La6AsP3Se2 (C2), +2.4% biaxial strain in the (100) plane; DFT (r2SCAN); longest center-to-vertex distance in the La coordination polyhedron: 3.168 Å; out-of-plane strain ε⊥ for the (100) orientation: -2.160 %
LaSe₂ (lanthanum diselenide) (Immm, no. 71), (010) biaxial strain, ε = +1.5%; DFT (r2SCAN); longest center-to-vertex distance in the La coordination polyhedron: 3.294 Å; out-of-plane strain ε⊥ for the (010) orientation: -0.996 %
La₆Sb₃Se₂S (C2/m, no. 12), under uniaxial strain of +3% in the [010] direction; DFT (r2SCAN); longest center-to-vertex distance in the La coordination polyhedron: 3.260 Å; avg. transverse strain εT: -0.296 %
intermetallic MgLa₂ (Cmcm, no. 63); DFT (r2SCAN); longest center-to-vertex distance in the La coordination polyhedron: 4.190 Å
LaMn2Ge2N (Cmmm), -1% biaxial strain in the (001) plane; DFT (PBEsol); longest center-to-vertex distance in the La coordination polyhedron: 3.410 Å; out-of-plane strain ε⊥ for the (001) orientation: 0.714 %
La₄Cu₃Ge (lanthanum copper germanide) (Pmm2, no. 25), (001) biaxial strain, ε = +0.8%; DFT (PBEsol); longest center-to-vertex distance in the La coordination polyhedron: 3.149 Å; out-of-plane strain ε⊥ for the (001) orientation: -1.276 %
Ba₃LaO₄ (barium lanthanum oxide) (C2/m, no. 12), (001) biaxial strain, ε = -1.5%; DFT (r2SCAN); longest center-to-vertex distance in the La coordination polyhedron: 2.511 Å; out-of-plane strain ε⊥ for the (001) orientation: 1.140 %
AlLaSeS (Pm, no. 6), (001) biaxial strain, ε = +1.6%; hybrid DFT (HSE06); longest center-to-vertex distance in the La coordination polyhedron: 3.196 Å
La₂Ag₂O₅ (lanthanum silver oxide) (C2/m, no. 12), (100) biaxial strain, ε = -1.5%; DFT (r2SCAN); longest center-to-vertex distance in the La coordination polyhedron: 2.770 Å; out-of-plane strain ε⊥ for the (100) orientation: 1.453 %